Crystal	Symmetry	System	Theory	Remark	Result	observed
Ge4Pb	R3m, no. 160	-	PET-OMat-S (machine-learned potential)	metallic, and in good metals electrons carry most of the heat; the lattice part leaves out scattering by electrons, so may be too high	lowest optical phonon at the zone centre (negative if imaginary) 23.32 cm⁻¹; mean lattice thermal conductivity at 300 K 4.604 W/(m K); lattice thermal conductivity across the c axis at 300 K 6.138 W/(m K); lattice thermal conductivity along the c axis at 300 K 1.536 W/(m K); mean lattice thermal conductivity at 300 K with a single isotope of each element 4.899 W/(m K)	-
Br4CsF4Fr3	Amm2, no. 38	-	DFT (PBEsol)	-	lowest optical phonon at the zone centre (negative if imaginary) 28.01 cm⁻¹	-
GaInO4Zn	R3m, no. 160	-4.5% [11-20] uniaxial strain	DFT (r2SCAN)	-	lowest optical phonon at the zone centre (negative if imaginary) 85.04 cm⁻¹; mean electronic relative permittivity 4.067; long-wavelength refractive index (mean over directions) 2.017	unstrained GaInO4Zn (phase not stated): electronic permittivity = 3.6
CuSnY	P63mc, no. 186	-	DFT (PBEsol)	-	lowest optical phonon at the zone centre (negative if imaginary) 103.0 cm⁻¹	-
AgBa2O3	Immm, no. 71	-	DFT (PBEsol)	-	lowest optical phonon at the zone centre (negative if imaginary) 84.21 cm⁻¹	-
NbCo2Pt	Fm-3m	-	SevenNet-0 (machine-learned potential)	-	lowest optical phonon at the zone centre (negative if imaginary) 63.81 cm⁻¹	-
C2V3Zn	P63/mmc, no. 194	-	PET-MAD-S 1.6 (machine-learned potential)	-	lowest optical phonon at the zone centre (negative if imaginary) 66.33 cm⁻¹	-
Bi2CuF8	C2/m, no. 12	-	hybrid DFT (HSE06)	-	lowest optical phonon at the zone centre (negative if imaginary) 37.24 cm⁻¹	-
In2SSe5	P1, no. 1	+2% [001] uniaxial strain	rVV10	-	lowest optical phonon at the zone centre (negative if imaginary) 34.61 cm⁻¹	-
CdO	Fm-3m, no. 225	+1.2% isotropic strain within the (001) plane	BLYP	-	lowest optical phonon at the zone centre (negative if imaginary) 199.5 cm⁻¹	-
AlAuF6	R-3, no. 148	cell parameters taken from CuAlF6	SevenNet-0 (machine-learned potential)	-	lowest optical phonon at the zone centre (negative if imaginary) -37.89 cm⁻¹	-
Ag2AlGaS4	I-4, no. 82	-	DFT (r2SCAN)	-	lowest optical phonon at the zone centre (negative if imaginary) 35.98 cm⁻¹; lattice thermal conductivity along the c axis at 300 K 0.953 W/(m K)	-
V2Al	Cmcm	at 9 GPa	DFT (r2SCAN)	-	lowest optical phonon at the zone centre (negative if imaginary) 172.5 cm⁻¹	-
CaMgVI6	P312	+2% biaxial strain in the (0001) plane	rVV10	-	lowest optical phonon at the zone centre (negative if imaginary) 41.72 cm⁻¹	-
stannite Ag2SnTe4Zn	-	-	PET-MAD-S 1.6 (machine-learned potential)	-	lowest optical phonon at the zone centre (negative if imaginary) 39.99 cm⁻¹	-
Cd2MgSe4Zn	Pm, no. 6	under 0.5 GPa pressure	DFT (PBEsol)	-	lowest optical phonon at the zone centre (negative if imaginary) 31.18 cm⁻¹	-